Simulation summary

When a neutral argon interstitial defect in trigonal BaOsFeO6 (P312) (27-atom supercell, referenced to the pure elements) is calculated with r2SCAN+rVV10 (remark: doubtful: it includes the strain energy of another functional's geometry), the defect formation energy is 1.7 eV.

We ran r2SCAN+SOC on a neutral phosphorus vacancy (site 1 of 5) in triclinic In7P5As2 (P1) (28-atom supercell, referenced to the pure elements) (remark: doubtful: it includes the strain energy of another functional's geometry) and found that its defect formation energy is 2.9 eV.

We ran HSE06 on neutral antisite nickel on the lead sublattice (7-fold site) in rhombohedral La4Ni3Pb4 (R3) (33-atom supercell, referenced to the pure elements) (remark: doubtful: it includes the strain energy of another functional's geometry) and found that its defect formation energy is -0.3 eV.

We ran r2SCAN on a neutral In vacancy (site 4 of 7) in In7As5Sb2 (Cm) (42-atom cell, from the pure elements) (remark: doubtful) and found that its defect formation energy is 2.4 eV.

When a neutral platinum vacancy (next to 8 Pt and 4 Ti) in tetragonal TiPt6Ga (P4/mmm) (32-atom supercell, referenced to the pure elements) is calculated with HSE06 (remark: doubtful: it includes the strain energy of another functional's geometry), the defect formation energy is 2.1 eV.

We ran r2SCAN+D4 on a neutral N vacancy (site 2 of 3) in InAl2N3 (Cc) (36-atom cell, from the pure elements) and found that its defect formation energy is 4.7 eV.

We ran PBEsol on a neutral oxygen vacancy (site 4 of 5) in triclinic Na3LiWO5 (P-1) (40-atom supercell, referenced to the pure elements) and found that its defect formation energy is 5.5 eV.

When a neutral indium self-interstitial in monoclinic InGaP2 (Cm) (32-atom supercell, referenced to the pure elements) is calculated with r2SCAN+SOC, the defect formation energy is 4.2 eV.

We ran BEEF-vdW on a neutral tellurium vacancy (next to 2 Ga and 4 In) in triclinic In4Ga3Te6Se (P-1) (28-atom supercell, referenced to the pure elements) (remark: doubtful: it includes the strain energy of another functional's geometry) and found that its defect formation energy is 0.8 eV.

We ran PBEsol on a neutral calcium vacancy in tetragonal CaCuPtGe2 (I-4m2) (25-atom supercell, referenced to the pure elements) and found that its defect formation energy is 3.4 eV.

When a neutral oxygen interstitial defect in rhombohedral Y2Fe3Al (R-3m) (24-atom supercell, referenced to the pure elements) is calculated with r2SCAN, the defect formation energy is -3.6 eV.

We ran MACE-MPA-0 (machine-learned potential) on a neutral platinum self-interstitial in tetragonal La2ScPt3Si4 (P-4m2) (30-atom supercell, referenced to the pure elements) and found that its defect formation energy is 0.9 eV.

We ran SG4 on a neutral Bi vacancy in Mg8Bi (I4/mmm) (72-atom cell, Mg-rich) and found that its defect formation energy is 1.2 eV.

We ran MS1 on a neutral La vacancy in La2Pd4Sb3As (P-4m2) (30-atom cell, from the pure elements) (remark: doubtful: it includes the strain energy of another functional's geometry) and found that its defect formation energy is 4.4 eV.

We ran r2SCAN+SOC on a neutral rhodium vacancy in tetragonal Rh2Pt3 (I4/mmm) (supercell of 45 atoms, under rhodium-rich conditions) and found that its defect formation energy is 1.0 eV.

When a neutral Sb interstitial in Sr2Ag4SbAs3 (P-4m2) (30-atom cell, from the pure elements) is calculated with r2SCAN+SOC (remark: doubtful: it includes the strain energy of another functional's geometry), the defect formation energy is 1.8 eV.

We ran BLYP on a neutral beryllium vacancy (12-fold site) in tetragonal Be12Nb (I4/mmm) (supercell of 52 atoms, under niobium-rich conditions) (remark: doubtful: it includes the strain energy of another functional's geometry) and found that its defect formation energy is 1.1 eV.

When a neutral Ti-on-Te antisite in TiSbTe (C2/m) (30-atom cell, from the pure elements) is calculated with TM (remark: doubtful: it includes the strain energy of another functional's geometry), the defect formation energy is 2.9 eV.

When neutral antisite antimony on the tellurium sublattice in tetragonal USbTe (P4/nmm) (24-atom supercell, referenced to the pure elements) is calculated with LDA (remark: doubtful: it includes the strain energy of another functional's geometry), the defect formation energy is 0.7 eV.

We ran PBEsol on neutral antisite iron on the silicon sublattice in trigonal Zr6FeSi2 (P31m) (27-atom supercell, referenced to the pure elements) and found that its defect formation energy is 2.4 eV.

We ran r2SCAN on a neutral gallium vacancy in cubic ZrRuCoGa (F-43m) (32-atom supercell, referenced to the pure elements) and found that its defect formation energy is 4.5 eV.

We ran HSE06 on a neutral copper interstitial defect in rhombohedral RaB2PbO6 (R-3) (30-atom supercell, referenced to the pure elements) (remark: doubtful: it includes the strain energy of another functional's geometry) and found that its defect formation energy is 1.9 eV.

When a neutral C interstitial in Nb5Ga2Sb (I4/mcm) (32-atom cell, from the pure elements) is calculated with MS0 (remark: doubtful: it includes the strain energy of another functional's geometry), the defect formation energy is 0.6 eV.

We ran LDA on a neutral Te vacancy in Pd2NiTe6 (P-31m) (27-atom cell, from the pure elements) (remark: doubtful: it includes the strain energy of another functional's geometry) and found that its defect formation energy is 1.8 eV.

We ran MACE-MPA-0 (machine-learned potential) on a neutral titanium vacancy (next to 4 C and 2 O) in orthorhombic Ti4C3O (Cmmm) (32-atom supercell, referenced to the pure elements) and found that its defect formation energy is 5.3 eV.

We ran SOGGA on neutral antisite germanium on the nickel sublattice (next to 6 Ga, 1 Ge and 6 Ni) in rhombohedral Ni4Ga3Ge (R3) (32-atom supercell, referenced to the pure elements) (remark: doubtful: it includes the strain energy of another functional's geometry) and found that its defect formation energy is 2.6 eV.

We ran r2SCAN+SOC on a neutral Si vacancy (site 3 of 7) in GeSi13 (P1) (42-atom cell, Ge-rich) and found that its defect formation energy is 3.9 eV.

When a neutral V vacancy (6-fold site) in WVS3Te (P3m1) (36-atom cell, from the pure elements) is calculated with rVV10, the defect formation energy is 4.6 eV.

When neutral antisite molybdenum on the tantalum sublattice (site 1 of 2) in tetragonal Ta2MoAlN2 (P4/nmm) (48-atom supercell, referenced to the pure elements) is calculated with r2SCAN, the defect formation energy is 1.7 eV.

We ran r2SCAN on a neutral indium vacancy in tetragonal Mg4In2N (I4_1/amd) (28-atom supercell, referenced to the pure elements) and found that its defect formation energy is 1.4 eV.

When a neutral iridium vacancy in rhombohedral Sc4IrCu2In (R-3m) (32-atom supercell, referenced to the pure elements) is calculated with SOGGA (remark: doubtful: it includes the strain energy of another functional's geometry), the defect formation energy is 2.9 eV.

We ran r2SCAN on a neutral selenium vacancy (next to 2 Ca and 4 La) in tetragonal Ca4LaSe5 (I4/mmm) (30-atom supercell, referenced to the pure elements) and found that its defect formation energy is 5.3 eV.